Simulation summary

Task: estimate the r²SCAN+rVV10 result for Tl4S3 in P21/c.
Answer: calculated band gap 1.0 eV

Task: estimate the HSE result for C7H8N2O2 in P-1.
Answer: calculated band gap 3.3 eV